{"compound": "SrPt2InSi", "space_group": "P4/nmm, tetragonal", "method": "r²SCAN", "n(Pt 5d) per atom summed over filled states": 9.1, "Pt 5d-band center vs. EF (occupied states) [eV]": -3.71, "n(In 5s) per atom summed over filled states": 1.2, "In 5s-band center vs. EF (occupied states) [eV]": -5.83, "n(In 5p) per atom summed over filled states": 2.2, "In 5p-band center vs. EF (occupied states) [eV]": -3.30}
{"compound": "Sr3Co2AmO8", "space_group": "P1", "method": "r2SCAN+U", "volume per atom [Å^3/atom]": 13.0}
{"compound": "ZrPd6Zn", "space_group": "P4/mmm", "method": "r²SCAN", "ε1 at 633 nm": 17, "optical dielectric constant (imaginary part, 633 nm)": 33}
{"compound": "Ti11Ni4Zn9", "space_group": "Cmmm", "method": "r²SCAN", "average Bader volume of Ti [Å3]": 11.5, "average Bader volume of Ni [Å3]": 16.3, "average Bader volume of Zn [Å3]": 17.8}
{"compound": "ZrPtSb", "space_group": "Pnma, orthorhombic", "method": "r²SCAN", "reflectivity at 450 nm [%]": 49, "reflectivity at 550 nm [%]": 50, "reflectivity at 633 nm [%]": 50, "reflectivity at 650 nm [%]": 51}
{"compound": "SrTaRuAs2", "space_group": "I-4m2", "method": "r²SCAN", "heat of formation [eV/atom]": -0.73}
{"compound": "Ba3Rh(BO3)3", "space_group": "R-3, rhombohedral", "method": "r2SCAN shifted to the HSE06 gap", "long-wavelength index of refraction": 1.88, "electronic part of the relative permittivity (εel)": 3.53, "n at 589 nm": 1.91, "zero-frequency electronic birefringence Δn(0)": 0.072, "birefringence at 589 nm": 0.088, "Abbe number Vd": 34}
{"compound": "Ti6MoBi2", "space_group": "P-62m", "method": "r²SCAN", "minimum Ti–Mo interatomic distance [angstrom]": 2.54, "minimum Ti–Bi interatomic distance [angstrom]": 2.90}